Computed values

Within GGA-PBEsol, orthorhombic Al3PAsSb (Imm2) (remark: doubtful) is found to have a mean electronic dielectric constant ε∞ of 10.20 and a mean long-wavelength refractive index of 3.193.

orthorhombic LaCN2F (Cmcm) was studied in EV93, where its mean electronic dielectric constant ε∞ equals 4.191 and its mean long-wavelength refractive index equals 2.047.

Within r2SCAN+D3(BJ)-ATM, Cs6OTe2 (P-3m1) is found to have a mean electronic dielectric constant ε∞ of 4.080, a mean long-wavelength refractive index of 2.020 and a Δn (ne − no) of 0.009.

cubic ScSeCl (F-43m) was studied in GGA-PBEsol (remark: doubtful), where its mean electronic dielectric constant ε∞ equals 8.497 and its mean long-wavelength refractive index equals 2.915.